compound; space group; case; method; remark; A(¹¹⁵In) principal value (smallest in magnitude) [MHz]; intermediate-magnitude principal value of the ¹¹⁵In hyperfine tensor [MHz]; largest-magnitude principal value of the ¹¹⁵In hyperfine tensor [MHz]
bixbyite In2O3; Ia-3; Cr at the In position (Cr_In), charge +1, spin 1, on the In site with 6 O at a mean 2.19 Å, about C2 symmetry, nucleus: In with 6 O at 2.12 to 2.32 Å, 3.82 Å from the atom with the most spin, mean of 2 alike; HSE; the isotropic part lacks core polarization; 12.2; 12.2; 14.1
InGaZnO4; P2/m; Li at the Zn position (Li_Zn), Ga and Zn ordered in rows, charge 0, spin 1/2, about C1 symmetry, nucleus: In with 6 O at 2.14 to 2.26 Å, 3.11 Å from the atom with the most spin; HSE; the isotropic part lacks core polarization; -14.8; -15.1; -16.5